* CH₂* → CH* + H* on Al/Co-terminated CoAl(110): optB88-vdW//rev-vdW-DF2 (remark: not checked against measurements) reaction energy relative to isolated adsorbed species, without coadsorbate interactions -0.65 eV